Q: What does r²SCAN give for MgO₂ (space group Pa-3)?
A: The density-of-states mass of conduction electrons is 15 mₑ, the effective density of states in the conduction band at 300 K is 1.4e+21 cm⁻³, the energy separation to the next conduction band is 0.00 eV, the m_h is 4.0 mₑ, the m_h* (DOS) is 9.0 mₑ and the valence band effective density of states N_v at 300 K is 6.8e+20 cm⁻³.

Task: estimate the r²SCAN result for WFe₂Ni₂ (space group C2/m).
Answer: Fe–Ni nearest-neighbor distance 2.53 Å and W–Fe nearest-neighbor distance 2.56 Å

Q: What does r²SCAN give for Ba₃CaRe₂N₆ (space group P-3m1)?
A: The magnitude of e²qQ/h at the Re site is 2614 MHz, the highest pure quadrupole resonance frequency of rhenium is 784 MHz, the electric field gradient V_zz at N is 6.00 ×10²¹ V/m², the electric field gradient asymmetry η at the nitrogen nucleus is 0.52, the magnitude of e²qQ/h at the N site is 2.96 MHz and the highest pure quadrupole resonance frequency of nitrogen is 2.61 MHz.

Q: What does r²SCAN give for YNi₄Ga (space group P-6m2)?
A: The free-carrier plasma frequency is 3.40 eV, the √⟨v_F²⟩ is 3.12 ×10⁵ m/s, the ρ_0 × λ is 14.4 ×10⁻¹⁶ Ω m², the minimum plasma energy ħω_p is 2.67 eV, the largest principal plasma frequency is 4.52 eV and the best-axis ρλ is 8.54 ×10⁻¹⁶ Ω m².

Task: estimate the r2SCAN+rVV10 result for C₁₆H₁₂CoO₆ (space group P2₁/c).
Answer: electron effective mass 2.30 mₑ

Task: estimate the r²SCAN result for SrTaO₂N (space group C222₁).
Answer: hole effective mass along [001] 0.68 mₑ, m_h* along b 1.0 mₑ and hole eff. mass (a direction) 36 mₑ

Task: estimate the r²SCAN result for La₂Pt₇Al₁₂ (space group P-6).
Answer: absorption cross section per particle volume (C_abs/V) for a small sphere immersed in water, 400 to 700 nm 16 μm²/μm³ and absorption cross section per particle volume (C_abs/V) for a small sphere immersed in water, 700 to 1350 nm 5.3 μm²/μm³

Q: What does r2SCAN+rVV10 give for RbEuSb (space group P4/nmm)?
A: The Eu magnetic moment is 6.91 μ_B and the Sb magnetic moment is -0.07 μ_B.